Computed values

r²SCAN+U predicts that Cu2CoO4 (space group Fd-3m, #227) has a density of 5.90 g/cm³, an energy above competing phases of 81 meV/atom and a states at Fermi level of 0.03 per eV per atom.
r2SCAN predicts that YMoN3 (space group C2/c, #15) has a density of 5.06 g/cm³, an energy above competing phases of -63 meV/atom and a cohesive energy of 5.94 eV/atom.